## otherwise Cl-covered Si(001)-2×1, reaction SiH3Cl(g) → SiH2Cl* + H* (dissociative adsorption) at the two atoms of one dimer (bare Si and bare Si), 2.36 nm² cell
r2SCAN+rVV10 results
Si-Si distance at the transition state (a bond that the reaction forms): 2.69 Å
TS bond length of the new H-Si bond: 1.58 Å
TS bond length of the scissile Si-H bond: 1.76 Å

## monoclinic InGaZnO$_{4}$ (IGZO) (space group P2/m, no. 10), tin-nitrogen pair ($\mathrm{Sn_{In}}$–$\mathrm{N_{O}}$), Ga and Zn ordered in rows, charge 0, on the O site with 1 Ga at 1.94 Å and 3 In at 2.21 to 2.23 Å and the In site with 6 O at 2.17 to 2.23 Å, atom: Sn with 1 N at 2.09 Å and 5 O at 2.11 to 2.17 Å, part of the defect
PBEsol ΔSCF on r2SCAN geometries results
remark: such values missed their lab check, which had only other elements
ΔE$_{B}$(Sn 3d) relative to Sn_Ga (q = +1): -0.94 eV

## MoO$_{2}$Cl$_{2}$* dissociation to MoO$_{2}$Cl* + Cl* on B/Mo(110) with 23.2 B atoms/nm², slab area 1.12 × 10⁻¹⁴ cm² per cell
harmonic transition-state theory on rev-vdW-DF2 results
remark: this method missed its lab check on clean surfaces' barriers; may be too fast, as any rise to the separated fragments isn't counted
log₁₀ of the forward rate constant k$_{f}$ (s⁻¹) at 200 °C: 7.3
log₁₀ of the forward rate constant k$_{f}$ (s⁻¹) at 300 °C: 8.2
log₁₀ of the forward rate constant k$_{f}$ (s⁻¹) at 400 °C: 8.8
log₁₀ of the surface reaction probability per collision from the gas phase at 300 °C: 0.0

## ZrO$_{2}$, tetragonal, S.G. P42/nmc, cation sites 6.25% Y and 6.25% Ta, Zr$_{28}$Y$_{2}$Ta$_{2}$O$_{64}$ SQS supercell, one configuration, matched to the polar phase's (001) plane at 0% biaxial strain, own lowest-energy orientation
r2SCAN+rVV10 results
mean Bader net atomic charge on yttrium: 2.27 e
mean Bader net atomic charge on zirconium: 2.69 e
mean Bader net atomic charge on tantalum: 3.01 e
mean Bader net atomic charge on oxygen: -1.34 e

## amorphous In-Ga-Zn oxide (In:Ga:Zn = 1:1:4), O atom (neighbours Ga at 1.82 Å (which has 4 O), Zn at 1.89 Å (4 O), Zn at 1.94 Å (4 O)), defect-free, quenched sample 4, 1 eV broadening, energy scale calibrated to ZnO's measured peak
r2SCAN with half a core hole results
remark: not checked against measurements; a learned potential made the glass
O K-edge σ$_{abs}$ at peak 1 of 2: 1.30 Mb
O K-edge XAS intensity at the top of peak 2 of 2 (as a cross section): 0.93 Mb

## *CNC(CH3)NCHO + *O → *CNC(CH3)NCO + *OH on Ir(111)
r2SCAN+rVV10//rev-vdW-DF2 results
remark: the same calculation in rev-vdW-DF2 missed its lab check
ΔE‡ from the separately adsorbed reactants: 2.48 eV

## gaseous CF3CHFCHF2, name: 1,1,1,2,3,3-hexafluoropropane
binary-encounter-Bethe (BEB) theory on Hartree-Fock orbitals with an ωB97M-V threshold results
remark: not checked against measurements; its ionization threshold is unsure
electron impact energy at maximum σ$_{ion}$: 122 eV

## reaction Ru(EtCp)* → Ru* + (EtCp)* on Ru(10-11)
harmonic transition-state theory on optB88-vdW//rev-vdW-DF2 results
remark: the same calculation in rev-vdW-DF2 missed its lab check on barriers; an earlier saddle may be higher; only an estimate, as no saddle converged
log₁₀ of the forward rate constant k$_{f}$ (s⁻¹) at 200 °C: 1.1
log₁₀ of the forward rate constant k$_{f}$ (s⁻¹) at 300 °C: 3.2
log₁₀ of the forward rate constant k$_{f}$ (s⁻¹) at 400 °C: 4.6
log10 of the reverse rate coefficient in s⁻¹ per surface site at 300 °C, for unit coverages of the reacting species: 3.8